Simulation summary

When Ge3Br2Cl4 (P-1) is calculated with r²SCAN+rVV10 (remark: without LO-TO splitting), the highest zone-center phonon is 272 cm-1. When Zn2PoO3Cl2 (#11) is calculated with r²SCAN+rVV10, the density is 5.62 g/cm³ and the cohesive energy is 3.48 eV/atom. We ran r²SCAN with spin-orbit coupling on ThCuAsO (P4/nmm) and found that its inversion energy by r2SCAN (negative if inverted) is -0.16 eV. When Na2BaSnS4 (#121) is calculated with DD-r²SCANH with spin-orbit coupling, the excess of the least direct gap over the band gap by DD-r2SCANH is 0.00 eV. When Rb2UTiO6 (#160) is calculated with r²SCAN, of the electrons alone, at long wavelengths, the refractive index is 2.394 and the birefringence is 0.023. We ran r²SCAN+rVV10 on Na2ZrBr6 (#162) and found that its lowest optical vibration is 22 cm⁻¹, its highest vibration at Γ, with the longitudinal shift is 267 cm⁻¹ and its total width of the hyperbolic ranges is 57 cm⁻¹. When Mg2Rh (#123) is calculated with r2SCAN, the formation energy is -0.35 eV/atom. When K3Mg2Cl7 (#139) is calculated with r²SCAN+rVV10, the magnetic moment is 0.00 μB/atom. When GdReH4 (#63) is calculated with r2SCAN, the density is 10.29 g/cm³, the energy above competing phases is 150 meV/atom and the cohesive energy is 3.78 eV/atom. We ran r²SCAN+rVV10 on Ba5Sb4 (#64) and found that its formation energy is -1.32 eV/atom. We ran r²SCAN+rVV10 on RbSeH (#129) and found that its formation energy is -0.81 eV/atom. We ran Boltzmann equation in PET-MAD, on a structure that the potential relaxed and DFT didn't on GeSi (#187) (temperature: 300) and found that its mean lattice thermal conductivity at 300 K by the Boltzmann equation in a learned potential is 37.56 W/(m K), its lattice thermal conductivity in its best direction at 300 K by the Boltzmann equation in a learned potential is 46.27 W/(m K), its lattice thermal conductivity in its worst direction at 300 K by the Boltzmann equation in a learned potential is 20.13 W/(m K), its ratio of the best direction's lattice thermal conductivity to the worst's at 300 K by the Boltzmann equation in a learned potential is 2.30, its mean lattice thermal conductivity with one isotope of each element at 300 K by the Boltzmann equation in a learned potential is 41.58 W/(m K) and its mean width of the phonons, as a share of their frequency, at 300 K by the Boltzmann equation in a learned potential is 0.4 %. When skutterudite IrP3 (#204) is calculated with PBEsol, at 300 K with vibrations, the volume at 300 K with vibrations by PBEsol is 16.16 Å³ per atom. We ran r²SCAN+rVV10 on NaLaSe2 (R-3m) and found that its magnetic moment is 0.00 μB/atom. We ran r2SCAN on SbPSO7 (P1) (element: Sb) and found that its range of the isomer shifts of ¹²¹Sb's sites is 0.00 mm/s and its quadrupole coupling of ¹²¹Sb is 10.49 mm/s. When ThCuSn (#44) is calculated with r2SCAN, the computed band gap is 0.00 eV. When GdMn2B6 (#71) is calculated with r2SCAN, the density is 6.66 g/cm³, the energy above competing phases is 6 meV/atom, the cohesive energy is 5.85 eV/atom and the states at Fermi level is 0.21 per eV per atom. We ran PBEsol on anti-CdI2-type Ti2O and found that its phonon-limited resistivity at 300 K along the best direction is 14.02 μΩ cm, its ratio of the highest to the lowest resistivity by direction is 2.38 and its resistivity at 300 K of a square wire 8 nm wide is 25.0 μΩ cm. We ran PBEsol on LiPd2CuH (#123) and found that its logarithmic mean energy of the phonons that couple is 26.3 meV and its product of λ and the phonons' mean square energy is 760 meV². We ran r2SCAN on CsY(CN2)F2 (#129) and found that its volume is 19.8 Å³/atom. When NaTeO3 (Ima2) is calculated with r2SCAN, the magnetic moment is 0.00 μB/atom. We ran the Bethe-Salpeter equation (on r²SCAN's bands) on Ba2MgMoN4 (#152) (gap: HSE06) and found that its binding energy of the lowest singlet exciton by the Bethe-Salpeter equation is 0.485 eV, its height of the first bright exciton above the lowest singlet is 0.000 meV, its separation of the lowest singlet from the first that isn't dark is 0.000 meV, its total oscillator strength of the first bright exciton is 0.12 per nm³, its best-polarised oscillator strength of the first bright exciton is 0.4 per nm³ and its height of the lowest singlet exciton above the lowest triplet is 202.5 meV. We ran r²SCAN+rVV10 on K6PdTe2 (#189) and found that its density is 2.92 g/cm³, its energy above competing phases is 56 meV/atom and its cohesive energy is 2.42 eV/atom. We ran HSE06 on Bi2ZnO6 (P42/mnm) and found that its computed band gap is 0.51 eV. In experiments on Bi2ZnO6 (P42/mnm), the band gap is 1.8 eV (approximate, n-type conductor).